DFT results

orthorhombic BaPdSb₂ (Cmcm, #63) / HSE06 / calculated bandgap energy: 0.00 eV
D88 Zr₅Si₃ / r²SCAN+SOC / DOS within ~0.4 eV of EF: 0.467 states/eV per atom
rhombohedral PdNiF₆ (R3̄, #148), (112̄0) surface, 12.3 Å film / PBEsol+U / maximum site-projected spin moment: 1.813 μB
monoclinic AuAgC₄N₄ (P2/c, #13), N-site Se (site 2 of 2), 1 in 16 / HSE06 (remark: doubtful) / calculated maximum bandgap in the neighbourhood of the Fermi energy: 1.286 eV
tetragonal titanium trialuminide (I4/mmm, #139), Ti-site La (site 2 of 2), 12.5% La / vdW-DF3-opt1 / DOS within ~0.4 eV of EF: 0.401 states/eV per atom
orthorhombic tellurium dioxide (Ima2, #46) / r2SCAN / E_f: -1.02 eV per atom [experiment: TeO2 (P41212): formation enthalpy = -78 kcal/mol, or -1.13 eV/atom (298 K)]
orthorhombic ordered Hf₀.₅Ti₀.₅WO₄ (Imm2, #44), (010) surface, 10.2 Å film / HSE06 / calculated bandgap energy: 0.00 eV
Sb3Te2S (P-3m1), neutral Te vacancy (site 1 of 2), 48-atom cell / rVV10 / calculated occupied-unoccupied gap: 0.032 eV
hexagonal La₃RhAg₂In₃ (P6̄2m, #189), (101̄0) surface, 6.5 Å film / PBEsol (remark: doubtful) / DOS within ~0.2 eV of EF: 0.914 states/eV per atom
hexagonal GaAl₂As₃ (P6₃mc, #186), As-site Ge (next to 4 Al), 1 in 24 / r2SCAN (remark: doubtful: the moment doesn't fit the electron count, so bands are partly filled on this k-mesh) / total magnetization of the cell: 0.556 μB / maximum site-projected spin moment: 0.116 μB
KRhTe2 (R-3m), Mn substituting for Rh, 1 in 7 / r2SCAN / substitutional energy: 0.11 eV
cubic MgRuIrSn (F4̄3m, #216), Sn-site Sb, 25% Sb / HSEsol / DOS within ~0.4 eV of EF: 0.180 states/eV per atom
InAlS3 (C2/m), sheet, 2 layers / r²SCAN+D3(BJ) / electron affinity (EA): 5.14 eV
tetragonal Sc₂NbPt₉ (P4/mmm, #123) / TM / DOS within ~0.4 eV of EF: 0.399 states/eV per atom
tetragonal FeAl₂ (P4/mmm, #123) / PBEsol / DOS within ~0.4 eV of EF: 0.606 states/eV per atom / spin polarization near EF: -35.63 % / maximum site-projected spin moment: 0.866 μB
OsTlOCl₄, 2D form / HSE06 / DOS within ~0.4 eV of EF: 0.352 states/eV per atom
2H-niobium disulfide, S-site Br, 25% Br / SG4 / DOS within ~0.4 eV of EF: 0.438 states/eV per atom
trigonal Ti₆GaSn₂ (P31m, #157), neutral H interstitial, 27-atom cell, from the pure elements / HSE06 (remark: doubtful: it includes the strain energy of another functional's geometry) / defect formation energy: -0.76 eV
monoclinic Pb₅CdSe₆ (C2/m, #12), (010) surface, 6.4 Å film / r2SCAN (remark: doubtful: the gap is so narrow that the bands may be crossed or inverted) / calculated bandgap energy: 0.04 eV
triclinic SnGe₁₁ (P1, #1), Ge-site Sb (site 9 of 11), 1 in 33 / PET-MAD-S 1.6 (machine-learned potential) / substitutional energy: 0.53 eV
CuGe3As4 (Pmn21), P substituting for As (site 1 of 3), 1 in 16 / LDA / DOS within ~0.4 eV of EF: 0.249 states/eV per atom
MgCd5S2Se4 (R3) / HSE06 / unit cell dimension a: 7.387 angstrom / c-axis length: 20.81 angstrom
monoclinic HfZr₂S₃Se₃ (Cm, #8) / r²SCAN+D3(BJ) / calculated bandgap energy: 0.93 eV
monoclinic FeBi₂F₈ (C2/m, #12) / HSE06 / volume: 14.9 Å3/atom